Calculated properties

[DFT (r2SCAN)] Y2Ru2Ge in C2/c: average QTAIM atomic volume of Y = 15.8 Å³, average QTAIM atomic volume of Ru = 23.9 Å³, average QTAIM atomic volume of Ge = 21.0 Å³
[DFT (r2SCAN)] Ti3Rh5 in Cmmm: average QTAIM atomic volume of Ti = 9.1 Å³, average QTAIM atomic volume of Rh = 17.5 Å³
[DFT (r2SCAN)] Ba2Pd6BAs in R-3m: average QTAIM atomic volume of Ba = 24.2 Å³, average QTAIM atomic volume of Pd = 19.8 Å³, average QTAIM atomic volume of B = 7.0 Å³, average QTAIM atomic volume of As = 21.2 Å³
[DFT (r2SCAN)] MgNiRuIn in F-43m: average QTAIM atomic volume of Mg = 5.2 Å³, average QTAIM atomic volume of Ni = 16.1 Å³, average QTAIM atomic volume of Ru = 21.9 Å³, average QTAIM atomic volume of In = 16.9 Å³
[DFT (r2SCAN)] SrAg2GeSe2S2 in C2: average QTAIM atomic volume of Ag = 21.4 Å³, average QTAIM atomic volume of Sr = 20.2 Å³, average QTAIM atomic volume of Ge = 13.6 Å³, average QTAIM atomic volume of Se = 30.5 Å³, average QTAIM atomic volume of S = 27.9 Å³
[DFT (r2SCAN)] Pd3Bi2P in Cmcm: average QTAIM atomic volume of Pd = 18.9 Å³, average QTAIM atomic volume of Bi = 26.4 Å³, average QTAIM atomic volume of P = 15.9 Å³
[DFT (r2SCAN)] Zr6ZnN in P-1: average QTAIM atomic volume of Zr = 20.3 Å³, average QTAIM atomic volume of Zn = 24.1 Å³, average QTAIM atomic volume of N = 12.1 Å³
[DFT (r2SCAN)] YPt3P in I4mm: average QTAIM atomic volume of Y = 14.2 Å³, average QTAIM atomic volume of Pt = 19.8 Å³, average QTAIM atomic volume of P = 12.9 Å³
[r2SCAN+rVV10] Sr2Au4SnSb3 in P-4m2: average QTAIM atomic volume of Sr = 20.4 Å³, average QTAIM atomic volume of Au = 26.7 Å³, average QTAIM atomic volume of Sn = 24.8 Å³, average QTAIM atomic volume of Sb = 26.6 Å³
[DFT (r2SCAN)] Ca3NiGa3 in C2/m: average QTAIM atomic volume of Ca = 15.5 Å³, average QTAIM atomic volume of Ni = 21.3 Å³, average QTAIM atomic volume of Ga = 31.0 Å³
[r2SCAN+rVV10] Sr3CaBr8 in R-3m: average QTAIM atomic volume of Sr = 19.6 Å³, average QTAIM atomic volume of Ca = 14.1 Å³, average QTAIM atomic volume of Br = 42.4 Å³
[DFT (r2SCAN)] La3RhAg in Pnma: average QTAIM atomic volume of La = 26.6 Å³, average QTAIM atomic volume of Rh = 31.1 Å³, average QTAIM atomic volume of Ag = 35.1 Å³
[DFT (r2SCAN)] TaFe3 in Fm-3m: average QTAIM atomic volume of Ta = 14.0 Å³, average QTAIM atomic volume of Fe = 12.6 Å³
[DFT (r2SCAN)] Ni4Zn3Si in P4/mmm: average QTAIM atomic volume of Ni = 11.8 Å³, average QTAIM atomic volume of Zn = 11.4 Å³, average QTAIM atomic volume of Si = 9.8 Å³
[DFT (r2SCAN)] Ti3IrO in Cmcm: average QTAIM atomic volume of Ti = 10.4 Å³, average QTAIM atomic volume of Ir = 25.7 Å³, average QTAIM atomic volume of O = 10.1 Å³
[r2SCAN+rVV10] Sr4BiTe3 in Pm-3m: average QTAIM atomic volume of Sr = 20.9 Å³, average QTAIM atomic volume of Bi = 55.7 Å³, average QTAIM atomic volume of Te = 53.5 Å³
[DFT (r2SCAN)] NbS in I4_1md: average QTAIM atomic volume of Nb = 13.9 Å³, average QTAIM atomic volume of S = 17.3 Å³
[DFT (r2SCAN)] Ni13In9 in C2/m: average QTAIM atomic volume of Ni = 13.1 Å³, average QTAIM atomic volume of In = 16.5 Å³
[DFT (r2SCAN)] ZrFe5Al7 in Imm2: average QTAIM atomic volume of Zr = 15.2 Å³, average QTAIM atomic volume of Fe = 18.5 Å³, average QTAIM atomic volume of Al = 10.7 Å³
[DFT (r2SCAN)] Cs3Ba(AsO4)2 in C2/m: average QTAIM atomic volume of Cs = 34.9 Å³, average QTAIM atomic volume of Ba = 24.2 Å³, average QTAIM atomic volume of As = 8.0 Å³, average QTAIM atomic volume of O = 17.8 Å³
[DFT (r2SCAN)] B2 RuGa in Pm-3m: average QTAIM atomic volume of Ru = 16.2 Å³, average QTAIM atomic volume of Ga = 10.8 Å³
[r2SCAN+U] SrMnO2Br in Cmcm: average QTAIM atomic volume of Sr = 18.0 Å³, average QTAIM atomic volume of Mn = 11.2 Å³, average QTAIM atomic volume of O = 15.0 Å³, average QTAIM atomic volume of Br = 38.9 Å³
[DFT (r2SCAN)] Y4Mg5Zr in P4/mmm: average QTAIM atomic volume of Y = 23.5 Å³, average QTAIM atomic volume of Mg = 25.6 Å³, average QTAIM atomic volume of Zr = 42.6 Å³
[DFT (r2SCAN)] Hf4GeN2 in Cmcm: average QTAIM atomic volume of Hf = 14.1 Å³, average QTAIM atomic volume of Ge = 23.1 Å³, average QTAIM atomic volume of N = 12.4 Å³
[r2SCAN+rVV10] BaSrRhGa in R3m: average QTAIM atomic volume of Ba = 40.4 Å³, average QTAIM atomic volume of Sr = 41.8 Å³, average QTAIM atomic volume of Rh = 32.0 Å³, average QTAIM atomic volume of Ga = 23.3 Å³
[DFT (r2SCAN)] CoPt5P in P4/mmm: average QTAIM atomic volume of Co = 10.0 Å³, average QTAIM atomic volume of Pt = 16.7 Å³, average QTAIM atomic volume of P = 10.7 Å³
[DFT (r2SCAN)] Ba3Zn4 in Cmcm: average QTAIM atomic volume of Ba = 33.1 Å³, average QTAIM atomic volume of Zn = 29.3 Å³
[DFT (r2SCAN)] ScNiPtAl in F-43m: average QTAIM atomic volume of Sc = 9.4 Å³, average QTAIM atomic volume of Ni = 15.8 Å³, average QTAIM atomic volume of Pt = 26.5 Å³, average QTAIM atomic volume of Al = 7.7 Å³
[r2SCAN+U] Sr3YCr2O8 in P1: average QTAIM atomic volume of Sr = 15.8 Å³, average QTAIM atomic volume of Y = 13.2 Å³, average QTAIM atomic volume of Cr = 7.0 Å³, average QTAIM atomic volume of O = 13.2 Å³
[DFT (r2SCAN)] Ni14PtAu in Amm2: average QTAIM atomic volume of Ni = 10.8 Å³, average QTAIM atomic volume of Pt = 16.0 Å³, average QTAIM atomic volume of Au = 15.8 Å³
[r2SCAN+rVV10] HfGeBr6 in C2/m: average QTAIM atomic volume of Hf = 12.6 Å³, average QTAIM atomic volume of Ge = 17.1 Å³, average QTAIM atomic volume of Br = 35.5 Å³
[r2SCAN+rVV10] NaCl-type TlBr: average QTAIM atomic volume of Tl = 32.9 Å³, average QTAIM atomic volume of Br = 39.0 Å³